Simulation summary

When a (11-20)-oriented hexagonal tungsten trioxide surface (#191) (slab thickness = 8.6 Å) is calculated with GGA-PBEsol, the mean distance to the nearest neighbour is 1.916 Å, the distance between the film's outermost nuclei is 6.921 Å and the shortest distance between two atoms is 1.852 Å.

We ran GGA-PBEsol on a neutral Te monovacancy in rhombohedral ordered SnSe0.5Te0.5 (#166) (calculated in a cell of 28 atoms) and found that its mean outward shift of the defect site's first shell of neighbours is -0.202 Å and its largest shift of a host atom is 0.397 Å.

When a (100)-oriented tetragonal BaAl4 surface (#139) (slab thickness = 4.6 Å) is calculated with GGA-PBEsol (remark: doubtful: it includes the strain energy of another functional's geometry), the surface energy is 1.01 J/m2.

We ran vdW-DF-cx on orthorhombic Ni2AuSn (#63) (remark: doubtful: it includes the strain energy of another functional's geometry) and found that its formation energy is -0.09 eV/atom.